{"formula": "TaVO5 (tantalum vanadium oxide)", "sg": "P-1, No. 2", "xc": "PBEsol+U", "remark": "doubtful: it includes the strain energy of another functional's geometry", "energy of mixing from Ta2O5 and V2O5 in the C2/c structure [meV/atom]": 19.98}